First-principles data

## 2×1-reconstructed (100) face of silicon with each row consisting of identically oriented NH2–Si–Si–H dimers, band of the symmetric C-H stretch of CH3 bonded to Si (3 modes per cell) at the reacting site after the step N-H* + SiMe3(NMe2) → N-SiMe3* + HNMe2, computational cell 1.2 nm² in area
PBEsol results
remark: not checked against measurements; the product may have lower forms; rough, from few k-points
IIR per cell (in-plane, x + y): 13 km/mol

## β-Si3N4(0001) with 6.0 NH2/nm² and 6.0 NH/nm², band of the N-H stretch of weakly hydrogen-bonded NH2 bonded to Hf and Si (the higher in wavenumber of 2 such; one mode per cell) at the reacting site after the step N-HfCl3* + NH3 → N-HfCl2(NH2)* + HCl (earlier: HfCl4 binds at N-H and loses Cl as HCl), computational cell 1.5 nm² in area
r2SCAN+rVV10 results
remark: not checked against measurements; the product may have lower forms
absolute IR intensity A per cell (E-field perpendicular to the surface): 10 km/mol

## SiO2(101) (α-cristobalite, 4.9 single silanols/nm²), band of the antisymmetric deformation of CH3 bonded to Si (4 modes per cell) at the reacting site after the step O-H* + SiMe2(NMe2)2 → O-SiMe2(NMe2)* + HNMe2, computational cell 1.6 nm² in area
rev-vdW-DF2 results
remark: not checked against measurements; the product may have lower forms
absolute IR intensity A per cell (E-field perpendicular to the surface): 4.7 km/mol

## hydroxyl-terminated monoclinic HfO2(-111) with 2.3 terminal and 2.3 bridged OH per nm², band of the skeletal bend at Si bonded to two C, N and O (the lower in wavenumber of 2 such; 2 modes per cell) at the reacting site after the step O-H* + SiMe2(NMe2)2 → O-SiMe2(NMe2)* + HNMe2, computational cell 1.3 nm² in area
PBEsol results
remark: not checked against measurements; the product may have lower forms; less sure, as it couples to atoms that were held
absolute IR intensity A per cell (E-field perpendicular to the surface): 1.3 km/mol

## AlN(0001) surface with 75% of the surface Al sites terminated by NH2 and 25% by NH3, band of the N-H stretch of hydrogen-bonded NH3 bonded to Al (the lower in wavenumber of 2 such; 3 modes per cell), computational cell 1.0 nm² in area
r2SCAN+rVV10 results
remark: not checked against measurements; the slab has an unscreened polarization field
absolute IR intensity A per cell (E-field perpendicular to the surface): 1.2 km/mol